First-principles data

HSE06 on r2SCAN+rVV10 geometries run on wurtzite-structure AlN with 20.8% of its cation sites occupied by Sc, zero external stress, single Al38Sc10N48 SQS cell, lowest-lying free (unconstrained) switching path found, 48-f.u. cell (remark: not checked against measurements) finished: activation barrier for ferroelectric switching = 75.4 meV per formula unit
r2SCAN+rVV10 run on pristine m-HfO2(-111) after substitution of S for 5.3 O/nm², 1.31 nm² slab cell finished: mean Bader charge before modification of surface Hf bonded to 1 S of the added atoms = 2.69 e, q_Hf from Bader analysis, averaged over surface Hf with 1 bonded added S, after modification = 2.62 e, avg. Hf-O back bond length, surface before modification, intact bonds, surface Hf with 1 added S = 2.136 Å, average length of the unbroken Hf–O back bonds after surface modification, for surface Hf atoms with 1 added S attached = 2.124 Å